DFT results

formula & space group & system & method & remark & result \\
\hline
WCrGe2Si2 & Amm2 & -2% biaxial strain in the (100) plane & LDA & - & atomic volume 12.7 Å³/atom \\
TlAlSe2 & I4/mcm & +2.25% biaxial strain in the (100) plane, other dimensions held & GGA-PBEsol & - & ΔE vs. the undeformed cell 6.926 meV per atom; average in-plane normal stress (+ tensile, − compressive) 1.828 GPa \\
CrMoN2 & P3m1 & - & GGA-PBEsol & doubtful & max. atomic spin moment m$_s$ 1.595 μB \\
monoclinic WMoO$_6$ & P2$_1$ & ε_[100] = +2.25%, uniaxial & r²SCAN & - & atomic volume 13.9 Å³/atom \\
orthorhombic Al$_4$P$_2$AsSb & Pmm2 & - & GFN1-xTB (tight binding) & - & Debye temperature derived from elastic moduli 340.5 K \\
CuPt-ordered InGaP$_2$ & R3m & (10$\bar{1}$0) plane strained biaxially by -2.4% & PET-OMat-S+D3(BJ) (machine-learned potential) & - & minimum optical phonon frequency ω$_{min}$ at the Γ point (imaginary modes negative) 43.67 cm⁻¹ \\
NbB2 & P6/mmm & at 16 GPa & MS2 & - & density of states N(E) averaged over approximately E$_F$ ± 0.2 eV 0.320 states/eV per atom; Fermi-surface average of v$_F$ 8.746 10⁵ m/s \\
tetragonal Sr$_2$TiNbO$_6$ & P4/mmm & (001) plane strained biaxially by +1.5% & LDA & - & density of states N(E) averaged over approximately E$_F$ ± 0.2 eV 0.202 states/eV per atom \\
Ca3F2Br4 & I4/mmm & - & PET-MAD-S 1.6 (machine-learned potential) & - & bulk modulus B$_0$ 22 GPa \\
tetragonal Sr$_2$H$_2$ClBr & P4mm & +6.75% shear, axes [110] and [001] & GW (G₀W₀@PBE) & - & calculated E$_g$ (direct) 5.881 eV \\
WCrO$_6$ & - & 2D form, isotropic in-plane strain of +3% & revTPSS & doubtful & electron affinity 8.15 eV \\
orthorhombic HfV$_2$Si$_3$ & Cmmm & - & LAK & doubtful: it includes the strain energy of another functional's geometry & heat of formation -0.20 eV/atom \\